Calculated properties

Crystal	Symmetry	System	Theory	Energy of formation [eV per atom]	experiment
Ba2Tl2GeSe5	P21	-	DFT-r2SCAN	-1.19	-
PtWCl6	C2/m	-	DFT-r2SCAN	-0.86	-
MgAgBi	F-43m	-	r²SCAN+rVV10	-0.06	-
FeS	I-4m2	-	r²SCAN+rVV10	-0.48	FeS (troilite, P-62c): formation enthalpy -100 kJ/mol (298.15 K)
GaSi5	P-3m1	-	DFT-r2SCAN	0.03	-
Ti5Ge	P21/m	-	DFT-r2SCAN	-0.28	-
GaSr3Sb3	P21/c	no spin	DFT-r2SCAN	-1.07	-
In2WO7	Pna21	-	r²SCAN+rVV10	-1.75	-
Li7Mn9Rh7O32	R3m	-	DFT-HSE06	-1.60	-
NiTi	Pnma	-	DFT-r2SCAN	-0.40	NiTi (CsCl type, Pm-3m): formation enthalpy -15.9 kcal/mol (298 K)
Co10Ge3Si3	P-62m	-	DFT-r2SCAN	-0.12	-
TaInN	Pmc21	-	DFT-r2SCAN	-0.86	-
Al2ZnSi2	Cmcm	-	DFT-r2SCAN	0.05	-
AgNaXeO2	P21/c	-	DFT-r2SCAN	-0.58	-
rock-salt BaTe	Fm-3m	-	DFT-r2SCAN	-2.12	formation enthalpy -64.4 kcal/mol (298 K)
Ir2SiO6	P21	-	DFT-r2SCAN	-1.55	-